DFT results

Crystal & Space group & System & Theory & Remark & γ_surf [J/m²] \\
\hline
ZnSc₆Te₂(101̄0) surface & No. 189 & 6.7 Å film & r2SCAN+SOC & doubtful: it includes the strain energy of another functional's geometry & 0.92 \\
Lu₂Si₂O₇(010) surface & No. 14 & 5.3 Å film & PBEsol+D3 & doubtful: it includes the strain energy of another functional's geometry & 1.53 \\
Cu2GeS2Te & Imm2 & (100) surface, 7.8 Å film & HSEsol & doubtful: it includes the strain energy of another functional's geometry & 0.40 \\
Cu₂Au₃Ge(110) surface & No. 123 & 4.4 Å film & r2SCAN & - & 0.94 \\
B₂NP(100) surface & No. 31 & 7.2 Å film & MS0 & doubtful: it includes the strain energy of another functional's geometry & 0.16 \\
ordered Ba₀.₇₅Sr₀.₂₅(112̄0) surface & No. 187 & 6.4 Å film & rev-vdW-DF2 & doubtful: it includes the strain energy of another functional's geometry & 0.41 \\
GaInNa₂Se₄(100) surface & No. 82 & 16.8 Å film & r2SCAN+D3(BJ)-ATM+SOC & doubtful: it includes the strain energy of another functional's geometry & 0.55 \\
Ta₂CuO₆(001) surface & No. 2 & 5.9 Å film & rMS-RPBEl & not the ground state; doubtful: it includes the strain energy of another functional's geometry & 0.87 \\
IrB(010) surface & No. 62 & 7.7 Å film & PBEsol & - & 2.44 \\
TiRh3 & Pm-3m & (111) surface, 8.8 Å film & MS-PBEl & doubtful: it includes the strain energy of another functional's geometry & 2.37 \\
Al₄PAsSb₂(112̄0) surface & No. 156 & 10.3 Å film & PBEsol & - & 0.54 \\
MgIrAgIn & F-43m & (110) surface, 9.1 Å film & PBEsol & - & 1.13 \\
Ti₅Se₄(110) surface & No. 87 & 13.6 Å film & PBEsol & - & 0.65 \\
Ga₂GeO₅(001) surface & No. 63 & 14.4 Å film & r2SCAN & - & 1.27 \\
BaH2TeO2F4 & Pmn21 & (100) surface, 4.1 Å film & r2SCAN & - & 0.24 \\
AlCo₂Ti₂(100) surface & No. 127 & 13.5 Å film & PBEsol & - & 2.36 \\
HfBa₂O₄(001) surface & No. 139 & 13.3 Å film & MACE-MPA-0 (machine-learned potential) & - & 0.52 \\
WHfS₄(100) surface & No. 4 & 11.3 Å film & PET-MAD-S 1.6 (machine-learned potential) & - & 0.73 \\
CoZrSi(001) surface & No. 62 & 17.6 Å film & LDA & doubtful: it includes the strain energy of another functional's geometry & 2.86 \\
Sr2Pt2Sn & C2/c & (010) surface, 8.9 Å film & r2SCAN & - & 1.01 \\
ordered Hf₀.₅Zr₀.₅B₂(112̄0) surface & No. 191 & 9.4 Å film & r2SCAN+SOC & doubtful: it includes the strain energy of another functional's geometry & 3.68 \\
IrYb(110) surface & No. 221 & 11.6 Å film & PET-OMat-S (machine-learned potential) & - & 1.41 \\
ordered GaP₀.₅As₀.₅(0001) surface & No. 166 & 13.0 Å film & r2SCAN+rVV10 & doubtful: it includes the strain energy of another functional's geometry & 1.64 \\
MnMg₃O₄(100) surface & No. 139 & 8.5 Å film & BEEF-vdW & not the ground state; doubtful: it includes the strain energy of another functional's geometry & 0.77 \\
NaGaO2 & I-42d & (110) surface, 3.7 Å film & r2SCAN & - & 0.80 \\
AlAu₂Sc(110) surface & No. 225 & 6.9 Å film & r2SCAN & - & 1.18 \\
CrP₄(001) surface & No. 15 & 5.3 Å film & PBEsol & - & 1.15 \\
NiY₃(110) surface & No. 62 & 8.3 Å film & r2SCAN & doubtful: it includes the strain energy of another functional's geometry & 1.19 \\
SnPdBa(110) surface & No. 198 & 10.0 Å film & PBEsol & - & 0.73 \\
TlLu₂F₇(100) surface & No. 65 & 13.7 Å film & PET-MAD-S 1.6 (machine-learned potential) & - & 0.46 \\
Ag₂MgGeS₄(100) surface & No. 82 & 5.6 Å film & vdW-DF3-opt2 & doubtful: it includes the strain energy of another functional's geometry & 0.53 \\
Rh₂CaGe₂(100) surface & No. 139 & 6.2 Å film & MACE-MPA-0 (machine-learned potential) & - & 1.29 \\